1. Hf6MoZn5 in Cmmm: r²SCAN mean Bader charge on hafnium atoms 1.15 e, mean Bader charge on molybdenum atoms -1.47 e, mean Bader charge on zinc atoms -1.09 e
2. orthorhombic Zr3InN in Pmmm: r²SCAN mean Bader charge on zirconium atoms 1.07 e, mean Bader charge on indium atoms -1.20 e, mean Bader charge on nitrogen atoms -2.02 e
3. Rb3Bi2ScS6 in C2/m: r2SCAN+rVV10 mean Bader charge on rubidium atoms 0.80 e, mean Bader charge on bismuth atoms 1.38 e, mean Bader charge on scandium atoms 1.90 e, mean Bader charge on sulfur atoms -1.18 e
4. orthorhombic Co3Cu2Ga8 in Cmmm: r²SCAN mean Bader charge on cobalt atoms -0.45 e, mean Bader charge on copper atoms -0.42 e, mean Bader charge on gallium atoms 0.27 e
5. rhombohedral Sr2Cu7 in R-3m: r²SCAN mean Bader charge on strontium atoms 1.28 e, mean Bader charge on copper atoms -0.36 e
6. tetragonal Ni12Zn3Al in P4/mmm: r²SCAN mean Bader charge on nickel atoms -0.25 e, mean Bader charge on zinc atoms 0.32 e, mean Bader charge on aluminum atoms 2.06 e
7. tetragonal SrPtGeSi2 in I4mm: r²SCAN mean Bader charge on strontium atoms 1.40 e, mean Bader charge on platinum atoms -1.78 e, mean Bader charge on germanium atoms -0.43 e, mean Bader charge on silicon atoms 0.41 e
8. monoclinic Rb2Mo3O10 in C2/c: r²SCAN mean Bader charge on rubidium atoms 0.91 e, mean Bader charge on molybdenum atoms 2.75 e, mean Bader charge on oxygen atoms -1.01 e
9. triclinic Sr16Cu8O23 in P-1: r2SCAN+U mean Bader charge on strontium atoms 1.55 e, mean Bader charge on copper atoms 0.82 e, mean Bader charge on oxygen atoms -1.36 e
10. C13H14AgF3N2O5S in P-1: r2SCAN+rVV10 mean Bader charge on silver atoms 0.62 e, mean Bader charge on carbon atoms 0.45 e, mean Bader charge on oxygen atoms -1.30 e, mean Bader charge on nitrogen atoms -1.31 e, mean Bader charge on hydrogen atoms 0.08 e, mean Bader charge on sulfur atoms 3.52 e
11. orthorhombic ordered In0.1875Ga0.8125 in Pmm2: r²SCAN mean Bader charge on indium atoms 0.27 e, mean Bader charge on gallium atoms -0.06 e
12. orthorhombic TaV4Ga3 in Immm: r²SCAN mean Bader charge on tantalum atoms 0.40 e, mean Bader charge on vanadium atoms 0.43 e, mean Bader charge on gallium atoms -0.70 e
13. Ag6TcCl12 in R-3: r2SCAN+rVV10 mean Bader charge on silver atoms 0.72 e, mean Bader charge on technetium atoms 1.70 e, mean Bader charge on chlorine atoms -0.50 e
14. hexagonal Hf5Ge4 in P63/mcm: r²SCAN mean Bader charge on hafnium atoms 1.24 e, mean Bader charge on germanium atoms -1.55 e
15. tetragonal RaCaGe in P4/nmm: r²SCAN mean Bader charge on radium atoms 1.14 e, mean Bader charge on calcium atoms 1.29 e, mean Bader charge on germanium atoms -2.43 e
16. orthorhombic Tl5AgI4Br2 in Amm2: r2SCAN+rVV10 mean Bader charge on thallium atoms 0.63 e, mean Bader charge on silver atoms 0.32 e, mean Bader charge on iodine atoms -0.53 e, mean Bader charge on bromine atoms -0.68 e